Computed values

alpha-cristobalite SiO2 (101) surface, single silanol coverage 4.9 /nm², reaction O-SbI2* + H2O → O-SbI(OH)* + HI (co-reactant's ligand exchange; following O-H* + SbI3 → O-SbI2* + HI; the grafted Sb is bonded to one O of the surface), 1.63 nm² surface cell; transition-state theory on r²SCAN+rVV10 (remark: this method missed its lab check on barriers; a lower path may exist; the products lie above the transition state); log10 of the rate coefficient in s⁻¹ for crossing the barrier out of the adsorbed state at 300 °C: 3.6; log10 of the rate coefficient in s⁻¹ for crossing the barrier out of the adsorbed state at 400 °C: 4.8